Calculated properties

CuTa2F12 (space group P-1) by r2SCAN+U+rVV10 => magnetisation 0.060 T
EuSnF7 (space group P21, No. 4) by r2SCAN meta-GGA => magnetisation 0.50 T
MnAl2AsO8 (space group Cmmm, No. 65) by r2SCAN+U => magnetisation 0.25 T, spin polarisation at Fermi level 45 %
Rb2BiCo3F12 (space group C2/m, No. 12) by r2SCAN+U => magnetisation 0.082 T
EuH2 (space group Pnma) by r2SCAN meta-GGA => magnetisation 2.04 T
Ta2VFe (space group P4/mmm, No. 123) by r2SCAN meta-GGA => magnetisation 0.007 T, spin polarisation at Fermi level 13 %
Rb2U3NpO12 (space group C2/m) by r2SCAN+U => magnetisation 0.033 T
SrMn2O6 (space group P-31m, No. 162) by r2SCAN+U => magnetisation 0.41 T, spin polarisation at Fermi level 100 %